Computed values

compound; symmetry; method; result
CdRhNiPb; F-43m; PBEsol; mean atomic volume 16.3 A^3/atom
CaZr2Pt2; I4/mmm; MS-B86bl; mean atomic volume 23.1 A^3/atom
PdSi2; Pnnm; PBEsol; "density of states within about 0.2 eV of the Fermi energy 0.309 states/eV per atom; modulus of rigidity (Hill average) 55.78 GPa; Hill-averaged Young's modulus 148.4 GPa; Voigt-Reuss-Hill Poisson ratio ν_VRH 0.331; vL (polycrystal) 6.168 km s⁻¹; S-wave velocity of the polycrystalline material 3.104 km s⁻¹"
Ti3Rh; Pm-3m; PET-OMat-S (machine-learned potential); enthalpy of formation -0.30 eV/atom